First-principles data

At the r2SCAN meta-GGA level, Sc2InAl2N5 in R3m (R3m order with 12% unlike pairs) (remark: doubtful: it includes the strain energy of another functional's geometry) shows a relative energy vs. the R-3m ordering with 0% heteroatomic pairs of -9.134 meV atom⁻¹. According to DFT (PBEsol), ZrV3O8 in C2/m (-2% uniaxial strain along [010]) has a density of states within about 0.4 eV of the Fermi energy of 0.515 states/eV per atom, a spin polarisation in the vicinity of the Fermi level of 84.41 %, a largest single-site spin moment (m_max) of 1.008 μ_B, a strain energy E_s of 3.751 meV atom⁻¹ and a σ (uniaxial, tension positive) of -6.176 GPa.